- aqueous [Ru(CH2N5)(OH)(H2O)4], octahedral, singlet, ligand bound by 1 ring N; ligand, in any protonation state: 5-aminotetrazolate: ωB97M-V/SMD//B3LYP-D4 with 12 explicit outer waters total IAO charge of the explicit outer hydration shell -0.14 e
- [Zn(C₁₀H₁₃N₂O₈)]- (solvent: water), octahedral, singlet, ligand bound by 2 amine N and 4 carboxyl O, protonated at carboxyl O; ligand, in any protonation state: ethylenediaminetetraacetate: ωB97M-V/SMD//B3LYP-D4 with 12 explicit outer waters total IAO charge of the explicit outer hydration shell -0.44 e